{"compound": "c-boron nitride", "system": "vacant B site complexed with H in an interstitial position, charge -1, C1 but nearly C3v symmetry, local vibrational mode: the 2nd highest of 2, a bend or wag of H across its bond to N", "method": "DFT (r2SCAN)", "remark": "may lie within the host's longitudinal optical band", "proportion of the vibrational mode's kinetic energy localised on the hydrogen of the defect": 0.77, "normalized kinetic energy distribution (KED) weight in the mode for a neighboring N atom 1.04 Å away from the defect's H": 0.08, "angle between ⟨111⟩ and the displacement of the defect H atom [deg]": 20}
{"compound": "low quartz (silica)", "system": "Al-on-Si substitution complexed with Li in an interstitial position, charge -1, spin 1/2, about C1 symmetry, nucleus: Si with 4 O at 1.63 to 1.70 Å and 1 Li at 2.62 Å, 2.65 Å from the atom with the most spin", "method": "PBEsol on HSE06 geometries", "remark": "this charge is never the stable one", "integrated spin magnetization in the atom's Voronoi volume [electrons]": 0.178}
{"compound": "Pca2₁ ZrO2 with 6.25% Sr on cation sites, compensated by vacancies on 3.12% of O sites", "system": "epitaxially strained to the (001) plane of the polar phase at -2% biaxial strain, in its own lowest-energy orientation, single Zr30Sr2O62 SQS", "method": "DFT (r2SCAN)", "remark": "not checked against measurements", "energy difference from the polar Pca2_1 film, E − E_film(Pca2_1) [meV per formula unit]": -22.5}
{"compound": "an extra N atom in amorphous W2C", "system": "in one cell, at the highest saddle of the easiest endless path, with nearby atoms W 2.04, W 2.05, W 2.07, W 2.32, W 2.37, W 2.56 Å away, without zero-point energy", "method": "DFT (r2SCAN)", "remark": "not checked against measurements; a most stable site has a host atom moved to another place, and a lower one may have been missed; for H in metallic glasses such barriers are mostly above the measured ones; a learned potential made the glass", "diffusion energy barrier [eV]": 3.05}
{"compound": "H-Si(110) surface", "system": "reaction Si(SiH3)4(g) + H* → Si(SiH3)3* + SiH4(g) (exchange with a surface group; the two bonds swap partners) at a surface Si atom, in-plane supercell area of 1.25 nm²", "method": "r2SCAN+rVV10", "remark": "its k-points omit Γ, so the gap may be too wide", "highest occupied level of the slab relative to the vacuum level before the reaction [eV]": -5.30, "vacuum-aligned lowest empty level of the slab before the surface reaction [eV]": -3.23, "vacuum-referenced highest occupied level of the reacted slab once any volatile product has desorbed [eV]": -5.45, "vacuum-aligned lowest empty level of the slab after reaction and purge of any gaseous product [eV]": -3.40}
{"compound": "H at an O vacancy site in amorphous In Ti oxide with In and Ti in the atomic ratio 5:1", "system": "Ti–H–Ti bridge in charge state 0, bonds of 1.85 and 1.96 Å, min. H···O separation 2.31 Å", "method": "DFT (r2SCAN)", "remark": "a learned potential made the glass", "Bader charge on H [e]": -0.58}
{"compound": "the gas-phase ion-pair formation e⁻ + Mg(EtCp)F → Mg(EtCp)⁺ + F⁻ + e⁻", "method": "B2GP-PLYP-D3(BJ)//ωB97X-D3(BJ)", "remark": "not checked against measurements", "minimum energy thermochemically required for the reaction at 0 K [eV]": 9.14}
{"compound": "amorphous GeS2", "system": "reaction Ge-S + HCl → Ge-Cl + H-S of one molecule with one Ge-S bond, at one 2.14 Å bond picked for a low product, with the attacked Ge bonded to 3 S, and the leaving S to 2 Ge at an angle of 104° to the bond, in the product", "method": "r2SCAN+rVV10", "remark": "a learned potential made the glass; the molecule splits at another bond first; the attacked bond doesn't fully break", "Bader charge on Ge at the site of attack [e]": 1.52, "net atomic charge of the leaving S from Bader analysis [e]": -0.35, "partial charge (Bader) on the molecule's Cl [e]": -0.49, "Bader charge on the transferred H atom [e]": 0.11}
{"compound": "protonolysis reaction NiCl2(g) + HI(g) → NiClI(g) + HCl(g)", "method": "ωB97X-D3(BJ)", "bond length r(Ni–Cl) (reactant 1, reacting bond) [angstrom]": 2.07, "Mayer bond index for the Ni-Cl bond that reacts in the first reactant": 1.15, "Hirshfeld partial charge on the Ni atom of the first reactant [e]": 0.41, "reacting H-I bond distance in reactant 2 [angstrom]": 1.61, "MBO of the reacting H–I bond in reactant 2": 0.99}
{"compound": "CH2-bridged OSG (SiCOH) with CH2 at 25% of the bridging sites (modeled as Si32C16O48H32)", "system": "reaction Si-C + HBr → Si-Br + H-C of one molecule with one Si-C bond, a single 1.87 Å bond, picked for its low product energy, between the attacked Si (bound to 2 O, 2 C) and the leaving C (bound to 2 H, 2 Si, angles to the bond 103°, 114°, 116°)", "method": "PBE0-D3(BJ) on r2SCAN+rVV10 geometries", "remark": "the same calculation in r2SCAN+rVV10 missed its lab check on reaction energies; the glass is a bond-switching model", "energy change on reaction, starting from the free gas and the gas-free glass (negative when favoured) [eV]": -1.20}
{"compound": "β-Si3N4(0001) with 6.0 NH2 and 6.0 NH per nm²", "system": "etch step (*N)2Si(OH)2 + H2O(g) + NH3(g) → (*N)Si(OH)3 + *NH + NH3(g) (H2O breaking the Si-N back bond, with NH3 as the proton's relay; once the site has reacted with 1 H2O; the site also has a dative bond to *NH2), 1.50 nm² cell", "method": "rev-vdW-DF2//r2SCAN+rVV10", "remark": "not checked against measurements; other bonds change too", "reaction energy ΔE = E(separated products) − E(separated reactants) [eV]": -1.49, "overall reaction energy at the most favorable site found, separated reactants to separated products [eV]": -1.52, "energy of reaction from the isolated reactants to the adsorbed products, without desorption [eV]": -1.82, "desorption energy (E_des) of the gas-phase product [eV]": 0.33}
{"compound": "perovskite SrTiO3 with 2 Sr replaced by Na and 2 Ti by Nb in a supercell of 8 formula units", "system": "P1, one SQS, σ_ij = 0, pseudocubic frame with a ≤ b ≤ c", "method": "PBEsol on r2SCAN+rVV10 geometries", "remark": "not checked against measurements; functionals give different space groups", "site-averaged aa component of the O Born effective charge tensor [e]": -3.17, "mean O BEC along b [e]": -3.05, "mean Z*_cc(O) [e]": -3.14}
{"compound": "a-Ta2O5 functionalized with OH at 4.7 groups/nm²", "system": "C atom (in CH3Al; bonded to 3 H and Al) of the adsorbed product of the step O-H* + O-AlMe2* → (O)2AlMe* + CH4 (earlier: AlMe3 monomer binds at O-H and loses Me as CH4), surface coverage 0.79 nm⁻²", "method": "HSE06 ΔSCF on r2SCAN+rVV10 geometries", "remark": "its lab check passed, but had no case like this; one small patch, and a learned potential made the glass; the surface is metastable, as it has a lower form; the product may have lower forms", "BE(C 1s) relative to E_vac of the surface prior to adsorption (single-line experimental calibration) [eV]": 288.26}
{"compound": "glassy InGaZnO4", "system": "O atom (bonded to 1 In and 3 Ga; 3.14 Å from the defect) at an O vacancy holding one H (charge -1; as H on metal; the missing O was bonded to 2 In, 1 Ga and 1 Zn; nearest metals In at 1.8 Å, Zn at 1.9 Å, Ga at 2.3 Å, In at 2.6 Å and Zn at 3.0 Å)", "method": "HSE06 on r2SCAN geometries", "remark": "such values missed their lab check; a learned potential made the glass; it may ionize in a larger cell; metals trap two of the electrons, and in HSE06 such forms are almost never as stable as charge +1", "C_Q (e²qQ/h) of ¹⁷O [MHz]": -3.05}
{"compound": "interstitial oxygen near the interface between amorphous Al2O3 and the underlying amorphous In3GaZn2O8", "system": "2.4 Å into the amorphous In3GaZn2O8 from interface 1, bonded to 2 Ga + 1 O at charge +2, bonded to 2 Ga + 1 Zn at charge -2, Fermi level at the VBM of amorphous In3GaZn2O8, against O2 molecules", "method": "HISS", "remark": "one site in one model; the defect moves or rebonds away from this site; not checked against measurements", "formation energy of the defect with charge q = +1 [eV]": -0.45, "formation energy of the defect with charge q = 0 [eV]": 1.09}
{"compound": "RhSi (rhodium silicide)", "space_group": "Pnma", "system": "Au in solid solution, element-rich limits at μ_i = μ_i(pure element) or where a vacancy formation energy reaches zero, other compounds neglected", "method": "RPBE on r2SCAN geometries", "remark": "the same calculation in r2SCAN missed its lab check", "activation energy for Si-vacancy-mediated diffusion at equilibrium under Rh-rich conditions, referenced to the most stable site [eV]": 1.47, "Q (V_Si mechanism, equilibrium, Si-rich, from the most stable site) [eV]": 6.06}
{"compound": "Si2N2O (disilicon dinitride oxide)", "space_group": "Cmc2_1", "system": "sinoite structure, axes c < b < a, uniaxial tension along [010], other stresses relaxed", "method": "DFT (r2SCAN)", "remark": "on a coarse k-mesh that may miss the band edges", "band-gap energy at the highest point of the r2SCAN stress–strain curve [eV]": 1.62}
{"compound": "reaction of Al(NH2)2(NH3)–NHAl(NH2)2(NH3) (model compound for AlN) with HF and the H3O⁺ ion that cleaves the Al–N linkage in water", "system": "3 extra explicit H2O, [preassociated etchant] = 1 M, via initial coordination of the entering group to the metal", "method": "ωB97M-V/C-PCM//B3LYP-D4", "remark": "this method missed its lab check; the change with temperature is unreliable; the metal has fewer neighbors than in many solids, so may react far more easily than its film; the metal may hold too few waters; ωB97M-V's barriers on metals are below measured ones; forms with a further bridge, which can be much lower, were left out", "log10 k (Eyring, per bond, k in s⁻¹, 80 °C, 1 M preassociated etchant)": 1.9}
{"compound": "O vacancy near the o-HfO2(100)/a-SiO2 interface", "system": "within a-SiO2, 5.9 Å beyond interface 2, first shell of 2 Si", "method": "hybrid DFT (HSE06)", "remark": "one site in one model; this method missed its lab check", "effective correlation energy U_eff at charge state +1 [eV]": -1.64}
{"compound": "hydroxylated (-111) surface of monoclinic ZrO2 with 4.5 bridging OH groups per nm²", "system": "surface Zr atom (bonded to 6 O, and to O of the adsorbate; 1.6 Å below the adsorbate-free surface's top heavy atom; one of 2 alike) beside intact adsorbed Si(OEt)4, surface coverage 0.75 nm⁻²", "method": "r2SCAN+rVV10", "remark": "a bond of the surface opens", "length of the shortest zirconium–oxygen bond [angstrom]": 2.04, "length of the longest zirconium–oxygen bond [angstrom]": 2.28, "Zr–O bond length to the adsorbate [angstrom]": 2.33}
{"compound": "amorphous Ga-Zn mixed oxide with a molar Ga-to-Zn ratio of 5:1", "system": "O atom (neighbours Ga at 1.89 Å (which has 4 O), Ga at 1.91 Å (5 O), Ga at 2.05 Å (5 O); 2.55 Å from the defect) at an O vacancy (charge +2; the missing O was bonded to 3 Ga and 1 Zn; nearest metals Ga at 1.9 Å, Ga at 2.3 Å, Zn at 2.5 Å, Ga at 2.8 Å and Ga at 3.0 Å)", "method": "DFT (r2SCAN)", "remark": "not checked against measurements; a learned potential made the glass; includes a lasting rearrangement of the glass; without the cell's charged background, about 0.2 eV higher per unit of positive charge; with the core hole its sign may differ", "initial-state O 1s core-level binding energy shift relative to the O average in the defect-free film [eV]": 0.71, "initial-state contribution to the O 1s binding energy shift, referenced to the same atom with no defect present [eV]": 0.60}
{"compound": "rutile GeO2 (P42/mnm) with Ce on 4.17% of the Ge sites (1.5×10²¹ cm⁻³)", "system": "periodic array of neutral dopants, at the undoped r2SCAN lattice, site symmetry mmm, no spin-orbit coupling", "method": "DFT (r2SCAN)", "remark": "not checked against measurements; another form is close in energy, and other methods may prefer it", "computed mean energy of the Ce f level in the gap (above the valence band edge) [eV]": 2.57, "computed bottom of the Ce f level in the gap (above the valence band edge) [eV]": 2.57, "computed top of the Ce f level in the gap (above the valence band edge) [eV]": 2.57, "filling of the Ce f level in the gap [%]": 0.0, "share on Ce of the Ce f level in the gap [%]": 99}
{"compound": "HfSi2 (hafnium disilicide)", "space_group": "Cmcm", "system": "freestanding 0.73-nm-thick (001)-oriented thin film, 4 atomic layers thick, [1-10] transport direction, T = 300 K", "method": "PBEsol + non-self-consistent spin-orbit coupling on rescaled r2SCAN geometries", "remark": "not checked against measurements", "ballistic conductance per width G/W at -0.2 eV relative to the Fermi level [G₀/nm]": 4.54, "ballistic conductance per width G/W at -0.1 eV relative to the Fermi level [G₀/nm]": 4.83, "ballistic conductance per width G/W at +0.1 eV relative to the Fermi level [G₀/nm]": 4.35, "ballistic conductance per width G/W at +0.2 eV relative to the Fermi level [G₀/nm]": 3.97}
{"compound": "free-standing (211) slab of antipolar orthorhombic (Pbca) HfO2 with 5 cation layers", "system": "indexing cell 10.0 Å × 5.2 Å × 5.0 Å, O-to-NH substitution density of 4 per 89 Å² per side", "method": "LDA on r2SCAN+rVV10 geometries", "remark": "not checked against measurements; sensitive to the arrangement of H", "abs. face-to-face vacuum-level offset [eV]": 0.00}